GGA-PBEsol predicts that V2MoSi2 (P4/mbm, #127) has a bulk modulus of 214 GPa.
r²SCAN gives U2RhC2 (I4/mmm, #139) (remark: doubtful) a formation energy from the elements of -0.47 eV/atom.
TASK predicts that Al2SeSCl2 (Pm, #6) (+2.4% uniaxial deformation along [010]) has a harmonic average of the effective mass of holes over crystal directions of 2.089 m₀ and a median energy of optical transitions of 9.641 eV.
GGA-PBEsol predicts that In2BiTe (R-3m, #166) has a DOS near EF (about ±0.2 eV) of 0.375 states/eV per atom and a mean Fermi speed of 10.07 10⁵ m/s.
SG4 predicts that Ag4WO5 (I4/m, #87) has an average volume per atom of 13.4 Å3/atom.
PET-OMat-S (machine-learned potential) gives Cs2NiIClBr2 (Pm, #6) a bulk modulus of 8 GPa.
HSE gives Al5Ga3P4As4 (Cm, #8) a computed lowest direct bandgap of 1.089 eV.
r2SCAN+rVV10 gives PtCo2Ge4 (R-3m) a formation energy from the elements of -0.17 eV/atom.
LDA predicts that BeGeN2 (I-42d, #122) has a formation energy from the elements of -0.98 eV/atom.
GGA-PBEsol gives MnIr4Ge6 (I-42m, #121) (remark: not the ground state) a single-crystal elastic constant C13 of 114.8 GPa, a single-crystal elastic constant C33 of 272.1 GPa, a single-crystal elastic constant C44 of 74.18 GPa, a largest on-site spin moment of 4.293 Bohr magnetons, a ν_VRH of 0.318 and a vL (polycrystal) of 4.854 km s⁻¹.
GGA-PBEsol predicts that KBa2O6Br (R-3, #148) (lattice fixed to that of KBa2O6I) has an optical reflectance for 589 nm light of 14.32 %, an optical constant n at 589 nm of 2.213, a k at 589 nm of 0.088, an optical constant n at 193 nm of 2.598 and a k at 193 nm of 0.538.
PET-OMat-S (machine-learned potential) gives ZrIrCo (Imma, #74) (-1% equibiaxial strain in (010)) a strain energy per atom of 3.555 meV atom⁻¹ and an average in-plane normal stress (+ tensile, − compressive) of -3.802 GPa.